{"compound": "tetragonal Y3CBi", "space_group": "#127", "method": "PET-OMAD-S (machine-learned potential)", "remark": "doubtful; without LO-TO splitting", "top optical phonon [cm-1]": 414}